{"formula": "monoclinic Sr2ZnTeO6", "sg": "P21/c", "xc": "DFT-r2SCAN", "elastic shear modulus [GPa]": 54, "modulus of elasticity in tension [GPa]": 143}
{"formula": "orthorhombic BaInAs", "sg": "Pnma", "xc": "DFT-r2SCAN", "elastic shear modulus [GPa]": 23, "modulus of elasticity in tension [GPa]": 58}
{"formula": "tetragonal ZnRu4O10", "sg": "P42/mnm", "xc": "DFT-r2SCAN", "elastic shear modulus [GPa]": 87, "modulus of elasticity in tension [GPa]": 233}
{"formula": "FeAsSe", "sg": "P21/c", "xc": "DFT-r2SCAN", "elastic shear modulus [GPa]": 108, "modulus of elasticity in tension [GPa]": 255}
{"formula": "tetragonal Y5SnSe4", "sg": "I4/m", "xc": "r2SCAN+rVV10", "elastic shear modulus [GPa]": 44, "modulus of elasticity in tension [GPa]": 110}
{"formula": "σ-Ta2Al", "sg": "P42/mnm", "xc": "DFT-r2SCAN", "elastic shear modulus [GPa]": 107, "modulus of elasticity in tension [GPa]": 270}
{"formula": "tetragonal TiBi2", "sg": "I4/mcm", "xc": "DFT-r2SCAN", "elastic shear modulus [GPa]": 38, "modulus of elasticity in tension [GPa]": 98}
{"formula": "hexagonal ScCo3Si2", "sg": "P6/mmm", "xc": "DFT-r2SCAN", "elastic shear modulus [GPa]": 129, "modulus of elasticity in tension [GPa]": 317}
{"formula": "triclinic Hf8Zr7TcO32", "sg": "P1", "xc": "DFT-r2SCAN", "elastic shear modulus [GPa]": 102, "modulus of elasticity in tension [GPa]": 258}
{"formula": "orthorhombic Ca2SnO4", "sg": "Pbam", "xc": "r2SCAN+rVV10", "elastic shear modulus [GPa]": 73, "modulus of elasticity in tension [GPa]": 185}
{"formula": "tetragonal La8Hf15FeIr16", "sg": "P-4m2", "xc": "DFT-r2SCAN", "elastic shear modulus [GPa]": 30, "modulus of elasticity in tension [GPa]": 85}
{"formula": "Rh2Si", "sg": "Pnma", "xc": "DFT-r2SCAN", "elastic shear modulus [GPa]": 81, "modulus of elasticity in tension [GPa]": 218}